Calculated properties

| formula | space group | case | method | result |
|---|---|---|---|---|
| WAs2 | C2/m | Co substituting for W, 1 in 12 | HSE06 | density of states within about 0.4 eV of the Fermi level 0.243 states/eV per atom |
| monoclinic BiLa₄As₂Se | #10 | - | PBEsol | density of states within about 0.4 eV of the Fermi level 0.324 states/eV per atom |
| CsFe2Sb2 | I4/mmm | - | HSE06 | calculated band gap 0.00 eV |
| monoclinic InAu₂Ni₂ | #15 | - | r2SCAN | density of states within about 0.4 eV of the Fermi level 0.618 states/eV per atom |